Calculated properties

Crystal; Symmetry; Case; Functional; Remark; Result
zinc-blende ZnSe; -; Cr atom occupying a Zn lattice site (CrZn), net spin 4 μB at charge 0 and 5 μB at charge -1; hybrid DFT (HSE06); such values missed their lab check; photoluminescence linewidth at 0 K for recombination of a valence-band hole with the defect in charge state -1 0.15 eV
monoclinic gallium oxide; -; Fe–H complex (Fe_{Ga}–H_{i}), on the Ga site with 6 O neighbours at a mean 2.00 Å, net spin 5 μB at charge +1 and 4 μB at charge 0, in a metastable form at charge +1; HISS; such values missed their lab check; emission linewidth at 0 K for electron capture by the +1 charge state 0.56 eV
m-zirconia; -; C at an interstitial site (C_{i}), net spin 1 μB at charge +3 and 0 μB at charge +2, in a metastable form at charge +2; HISS; "one charge is never the lowest (negative U); the host also self-traps holes; such values missed their lab check"; photoluminescence linewidth at 0 K for recombination of a valence-band hole with the defect in charge state +2 0.74 eV
C; Fd-3m; Sn on C's site next to a vacancy of C, net spin 1 μB at charge -1 and 0 μB at charge -2; HISS; such values missed their lab check; "emission linewidth at 0 K for electron capture by the -1 charge state 0.16 eV; photoluminescence linewidth at 0 K for recombination of a valence-band hole with the defect in charge state -2 0.15 eV"